First-principles data

cubic intermetallic Pd2CuGa [Fm-3m] was studied in DFT (r2SCAN), where its heat of formation equals -0.48 eV per atom.